Simulation summary

r²SCAN run on trigonal CsKGa2O(BO3)2 in No. 163 finished: density ρ = 3.61 g/cm³, E_compound − E_competing phases = 18 meV per atom, cohesion energy = 5.35 eV atom⁻¹
r2SCAN+rVV10 run on ilmenite NaBiO3 in No. 148 finished: density ρ = 6.62 g/cm³, E_compound − E_competing phases = -10 meV per atom, cohesion energy = 3.75 eV atom⁻¹ [measured: density 6.5 g/cm³ (given as relative density)]
r²SCAN run on monoclinic YSiBO5 in No. 14 finished: density ρ = 4.10 g/cm³, E_compound − E_competing phases = 3 meV per atom, cohesion energy = 6.89 eV atom⁻¹
r²SCAN run on hexagonal Tl3VO4 in No. 173 finished: density ρ = 7.02 g/cm³, E_compound − E_competing phases = -42 meV per atom, cohesion energy = 4.47 eV atom⁻¹